Calculated properties

formula; space group; case; functional; density of states within about 0.4 eV of the Fermi energy [states/eV per atom]
rhombohedral Sc3TlB; R-3m, No. 166; -; r2SCAN meta-GGA; 0.855
orthorhombic SrZnGa2Sn; Imm2, No. 44; neutral tin self-interstitial (Sn_i), 25-atom cell; HSE06 hybrid DFT; 0.258